Simulation summary

the gas-phase dissociation BH(OiPr) → BH + OiPr was studied in ωB97M-V//ωB97X-D3(BJ) (remark: not checked against measurements), where its D_0 equals 5.09 eV.